compound, space group, system, theory, remark, isotope shift of the harmonic wavenumber (D in place of the defect's H) [cm-1], harmonic H/D wavenumber ratio (D in place of the defect's H)
diamond cubic Si, "Fd-3m, No. 227", "gold–hydrogen complex (Au_{Si}–H_{i}), charge 0, Cs symmetry, local vibrational mode: the highest of 2, mainly a stretch of Au-H", r²SCAN, the ground state's spin is unsure, -455.4, 1.410